- trigonal WHfTiS6 (P312): PET-OMat-S (machine-learned potential) cell volume per atom 19.6 Å3/atom
- Au5In6Sb4 (P1), Pb substituting for In (site 5 of 6), 1 in 12: HSE06 (remark: doubtful: it includes the strain energy of another functional's geometry) substitution energy 0.32 eV
- rhombohedral Ge4S2SeTe(11-20) slab (R3m), 9.8 Å slab: HSEsol calculated minimum direct band gap 1.489 eV
- tetragonal HfTi5C3N3 (P4mm), neutral nitrogen-site vacancy (V_N) (site 2 of 3), vs. pure elements, 48 atoms/cell: MACE-MPA-0 (machine-learned potential) defect formation energy 2.89 eV
- orthorhombic ZnInNO(010) slab (Pmc2_1), 5.8 Å slab: HSE06 (remark: doubtful: the cells may differ in a second way, such as a distortion that only some of them made, so their differences needn't come from the stated change) average nearest-neighbor distance 1.969 angstrom, film thickness t from the outermost nuclear positions 3.800 angstrom, shortest interatomic distance d_min 1.933 angstrom
- La2IrPd (P4/mmm), (110) surface, 5.0 Å film: HSEsol E_vac − EF 2.60 eV
- rhombohedral PdGaO2(11-20) slab (R-3m), 8.8 Å slab: SevenNet-0 (machine-learned potential) E_surf 0.80 J/m²
- tetragonal Mn4NiPd3 (I4/mmm): PBEsol (remark: not the ground state) MnPd–MnNi mixing energy (P4/mmm endmembers as reference) 36.87 meV atom⁻¹